Calculated properties

Formula & Symmetry & Theory & Energy separation ΔE to the next valence band [eV] \\
\hline
monoclinic C12H9Cl2N5OZn2 & C2/c & r2SCAN+rVV10 & 0.00 \\
triclinic C30H26F8S2 & P-1 & r2SCAN+rVV10 & 0.62 \\
tetragonal CN4Th2 & I4/mmm & r2SCAN & 1.00 \\
cubic Zn-Cl boracite (B7ClO13Zn3) & - & r2SCAN & 0.00 \\